First-principles data

crystal	symmetry	system	functional	result
hexagonal LiCaP	P6_3/mmc, No. 194	-	rev-vdW-DF2	C13 25.77 GPa; C33 78.67 GPa; C44 45.85 GPa; νH 0.172; polycrystalline longitudinal sound velocity 7.016 km/s; vt (polycrystal) 4.417 km/s
rhombohedral ZnSnSe2	R3m, No. 160	at 1 GPa	rVV10	V/N 27.5 Å^3/atom